Simulation summary

* germanium-IV(110), H-terminated 9.8 Å slab: rSCAN (remark: doubtful: it includes the strain energy of another functional's geometry) surface energy γ relative to the bulk crystal and gas-phase H2 0.326 J m-2
* rhombohedral ordered Si0.5Ge0.5(11-20) (R3m), H-terminated 9.9 Å slab: PET-OMat-S (machine-learned potential) surface energy γ relative to the bulk crystal and gas-phase H2 0.158 J m-2